a Ti₂O(01-11)/SrMg₂N₂(10-11) junction was studied in r2SCAN+rVV10, where its shortest nearest-neighbor distance across the interface equals 1.93 Å and its interfacial dipole shift equals 1.54 eV.